DFT results

Ru(0001), with a quarter layer of O in hcp hollows (2×2), band of the skeletal bend at CH bonded to two C and Pt (mixed with the rock of CH2 bonded to C and Ru; antisymmetric Pt-C stretch of CH3 bonded to Pt; one mode per cell) at the reacting site after the step Pt(MeCp)Me3 → C9H15Pt* + H* (Pt(MeCp)Me3 dissociates at a C-H bond of the ring's methyl), 1.0 nm² cell
functional: rev-vdW-DF2
remark: not checked against measurements; the product may have lower forms
IR intensity per cell with the field normal to the surface: 0.4 km/mol

(101) surface of α-cristobalite SiO₂ with 4.9 Q³ silanols/nm², band of the bend of OH bonded to Si (mixed with the Si-O stretch of OH bonded to Si; the higher in wavenumber of 2 such; one mode per cell) at the reacting site after the step La-O-H* + HfCl4 → La-O-HfCl3* + HCl (earlier: LaCp3 binds at O-H and loses Cp as CpH, then H2O replaces the grafted group's Cp with OH, releasing CpH (twice)), supercell cross-section 1.6 nm²
functional: r2SCAN+rVV10
remark: the product may have lower forms
share of the assigned vibration in the band: 64 %

an O vacancy holding one H in amorphous Al-Sn-Zn oxide (Al:Sn:Zn = 1:2:4)
functional: HSE06
remark: a learned potential made the glass; not checked against measurements; leaves out levels buried in the valence band; some of its traps are shallow in r2SCAN, and may ionise in a larger cell
inter-site standard deviation of the occupied defect-state Kohn-Sham eigenvalue, charge -1: 0.23 eV

MoOCl₄ precursor or reactant on an unpassivated monoclinic HfO₂(1̄11) surface, 0.76 intact molecules per nm²
functional: rev-vdW-DF2//r2SCAN+rVV10
remark: not checked against measurements
binding energy to the surface (negative if bound): -2.63 eV

β-Si3N4(0001) with 6.0 Cl and 6.0 NH per nm², etch step (*N)2(*NH)SiCl + HCl(g) → (*N)(*NH)SiCl2 + *NH (HCl breaking the Si-N back bond (to *N)), 1.50 nm² cell
functional: r2SCAN+rVV10
remark: the saddle covers only a later part of the step; the saddle may be that of another motion
Si-Cl distance at the transition state (a bond that the reaction forms): 2.13 Å
N-H distance at the transition state (a bond that the reaction forms): 1.00 Å
scissile Cl–H bond length in the transition structure: 3.88 Å
scissile Si–N bond length in the transition structure: 3.23 Å
lower bound for the imaginary wavenumber at the transition state: 277 1/cm

Ge-I, defect pair of substitutional Si and F at an interstitial site (Si_Ge–Fᵢ), at the measured lattice, charge +1, C1 symmetry, local vibrational mode: the 2nd highest of 4, an asymmetric Ge-Si-Ge stretch
functional: RPBE
vibrational wavenumber in the harmonic approximation using a cell with 64 sites and a single k point: 415 1/cm

a-GaZnO (Ga:Zn = 1:1), O vacancy (charge +1; the missing O was bonded to 2 Ga and 1 Zn; nearest metals Ga at 1.6 Å, Ga at 2.0 Å, Zn at 2.4 Å, Zn at 3.1 Å and Zn at 3.2 Å)
functional: r2SCAN
remark: not checked against measurements; a learned potential made the glass; this form is never the stable one in HSE06
standard deviation of the full EPR spectrum due to In, Ga and H hyperfine splittings: 67.3 mT
rms EPR linewidth ΔB_rms (whole pattern, In, Ga and H hyperfine structure, top-contributing nucleus left out): 2.4 mT
fractional spin participation ratio in a supercell of approximately 160 atoms: 0.041

Si-N cleavage by F⁻(aq) + NH₄⁺(aq) in Si(NHSiH₃)₂(NH₂)-NHSiH₃ (SiN cluster model), reactants plus 3 explicit H2O, preformed etchant complex conc. 1 M, associative mechanism
functional: ωB97M-V/SMD//B3LYP-D4
remark: this method missed its lab check
ΔG(isolated reactants → Si–N cleavage TS4) at 25 °C: 25.8 kJ mol⁻¹
G(product complex) − G(separated reactants) at 25 °C: -39.4 kJ mol⁻¹

reaction of In(NH₂)₂F with NH₃ to form In(NH₂)₃ and HF in the gas phase
functional: PBE0-D3(BJ)//ωB97X-D3(BJ)
Δ_rH(298 K): 60.8 kJ mol⁻¹

gaseous Mo(CH3N(CH3)NH)(N(CH3)2)3
functional: ωB97M-V//ωB97X-D3(BJ)
spin-splitting energy E(S = 1) − E(S = 0): 19.6 kJ mol⁻¹

WS2, recoiling W atom, 2H polytype, bonded to 6 S, 150-atom cell at 0 K, at r2SCAN+rVV10's lattice, kicked about 3° off [10-10], 65° from pointing at a bonded neighbour, on a line that passes 1.4 Å from the W atom 2.8 Å ahead, one trajectory after a recoil of 35.7 eV
functional: r2SCAN
remark: not checked against measurements
maximum potential energy along the trajectory relative to the perfect crystal: 28.25 eV

hexagonal La₂O₃ (P3̄m1), defect pair of an Al substitutional on La and an O vacancy (Al_La–V_O), charge -2, spin 1, on the O site with 4 La at a mean 2.39 Å, about C1 symmetry, nucleus: La with 6 O at 2.35 to 2.84 Å, 3.83 Å from the atom with the most spin
functional: DD-PBE0 on HSE06 geometries
remark: the ground state is unsure; probably depends on the cell's size
site spin magnetisation (Voronoi-cell integration): 0.136 electrons